First-principles data

LAK run on Bi2Sb2TeSe5, sheet (remark: doubtful: it includes the strain energy of another functional's geometry) finished: mixing enthalpy ΔH_mix with respect to BiSbTe3 and BiSbSe3 in the same 2D structure = 25.23 meV per atom